DFT results

formula	space group	case	functional	remark	net spin magnetic moment per cell [μ_B]	maximum site-projected spin moment [μ_B]
Rb2NaAlH6 (rubidium sodium aluminum hydride)	Fm-3m	Sn_{Al}, site fraction 1/4	LDA (VWN)	doubtful	0.000	0.000
NiSe2V2O10	P-1	neutral Ni_{Se}, 30 atoms per supercell	DFT (LDA)	-	3.998	1.366